First-principles data

| Crystal | Symmetry | Case | Method | Remark | Dislocation binding energy of the defect with charge 0, positive if attractive [eV] |
|---|---|---|---|---|---|
| cubic CSi | F-43m | substitutional Ti on the Si site at the Si-core 90° Shockley partial, Burgers vector 1/6⟨112⟩, line along ⟨110⟩, glide plane (111), core structure: glide set, with the double-period reconstruction, one defect per 12.3 Å of line | dielectric-dependent r2SCAN hybrid on r2SCAN geometries | the same calculation in r2SCAN missed its lab check in Si | 0.85 |